- RbNiBiF$_{6}$ in P3: optPBE-vdW net spin moment 0.22 μB/atom